Simulation summary

freestanding HfO2 membrane with (010) faces and 5 cation layers, derived from the monoclinic P21/c polymorph, before adsorption by HSE06 on r2SCAN+rVV10 geometries (remark: this method missed its lab check; it may have no barrier to the lower form; only metastable; the k-mesh can miss a band edge) => bulk-referenced IP of the surface with the higher vacuum energy 9.02 eV, ionisation potential from the bulk valence band maximum at the lower-vacuum-level face 8.93 eV
unsupported 6-cation-layer ZrO2 (100) slab cleaved from the antipolar Pbca phase, indexing cell: 10.1 × 5.3 × 5.1 Å, surface substitution: O → 2 Cl, count on each face: 1 per 27 Å² cell by one-shot HSE06 on r2SCAN+rVV10 orbitals and geometries (remark: this method missed its lab check; the k-mesh can miss a band edge) => ionization energy from the bulk VBM averaged over both surfaces 9.78 eV
a free-standing (111) film of 5 cation layers cut from monoclinic (P21/c) Hf0.5Zr0.5O2, Hf and Zr in alternate planes, with 1 × (O added as a peroxide) on each face per 49 Å² cell by r2SCAN+rVV10 (remark: the same calculation in HSE06 missed its lab check; the k-mesh can miss a band edge) => bulk-referenced IP of the surface with the higher vacuum energy 7.56 eV, ionisation potential from the bulk valence band maximum at the lower-vacuum-level face 7.47 eV